Simulation summary

monoclinic Cs$_3$Ac$_2$NpS$_6$ (No. 12) | r2SCAN+rVV10 | electron mass (along b) 0.50 m_e | electron mass (at 6° from a) 0.51 m_e | electron mass (at 6° from the normal to the ab plane) 0.61 m_e
hexagonal Ti$_2$At$_3$Cl$_3$ (No. 189) | r2SCAN+rVV10 | electron mass (in the ab plane) 7.8 m_e | electron mass (along c) 5.2 m_e
monoclinic C$_{12}$H$_{12}$BrP (No. 12) | r2SCAN+rVV10 | electron mass (along b) 1.2 m_e | electron mass (at 5° from the normal to the bc plane) 1.9 m_e | electron mass (at 5° from c) 12 m_e
hexagonal barium oxide (No. 176) | r2SCAN+rVV10 | electron mass (in the ab plane) 0.53 m_e | electron mass (along c) 0.79 m_e [measured: BaO (phase not stated): electron mass = 0.86 m_e (500 to 700 K, polaron, Hall mobility), electron mass = 0.59 m_e (600 K, Hall mobility)]
triclinic C$_7$H$_5$NO$_5$Sr (No. 2) | r2SCAN+rVV10 | electron mass (at 4° from b) 5.5 m_e | electron mass (at 8° from the normal to the bc plane) 16 m_e | electron mass (at 4° from the normal to the ab plane) 36 m_e
triclinic C$_{16}$H$_{13}$Cl$_2$FN$_2$OS (No. 2) | r2SCAN+rVV10 | electron mass (at 9° from [1−10]) 10 m_e | electron mass (at 14° from [110]) 48 m_e
monoclinic C$_9$H$_{15}$NO$_7$ (No. 9) | r2SCAN+rVV10 | electron mass (at 13° from the normal to the ab plane) 1.8 m_e | electron mass (at 13° from a) 3.6 m_e | electron mass (along b) 17 m_e
ZrNb6Cl18 (R-3) | r2SCAN+rVV10 | electron mass (in the ab plane) 6.8 m_e | electron mass (along c) 3.9 m_e
K2Li2SnTe4 (Fmm2) | r2SCAN+rVV10 | electron mass (along b) 0.45 m_e | electron mass (along a) 0.46 m_e | electron mass (along c) 0.62 m_e
Sr3ZnIrO6 (C2/c) | r2SCAN | electron mass (at 41° from the normal to the ab plane) 2.1 m_e | electron mass (along b) 7.4 m_e | electron mass (at 41° from a) 9.3 m_e
rhombohedral BiMgIn$_2$O$_6$ (No. 146) | r2SCAN | electron mass (in the ab plane) 0.64 m_e | electron mass (along c) 0.51 m_e
RbSnBrF2 (P21/m) | r2SCAN+rVV10 | electron mass (along a) 0.62 m_e | electron mass (along b) 1.5 m_e | electron mass (normal to the ab plane) 41 m_e
trigonal Tl$_6$TeS$_2$ (No. 157) | r2SCAN+rVV10 | electron mass (in the ab plane) 0.77 m_e | electron mass (along c) 0.51 m_e
monoclinic Cs$_3$La$_2$PuSe$_6$ (No. 12) | r2SCAN+rVV10 | electron mass (along b) 12 m_e
Cd3In2Br8 (C2/m) | r2SCAN+rVV10 | electron mass (at 30° from [101]) 0.35 m_e | electron mass (along b) 0.55 m_e | electron mass (at 13° from [10−1]) 1.0 m_e
tetragonal Ba$_2$S$_3$ (No. 109) | r2SCAN+rVV10 | electron mass (in the ab plane) 0.53 m_e | electron mass (along c) 24 m_e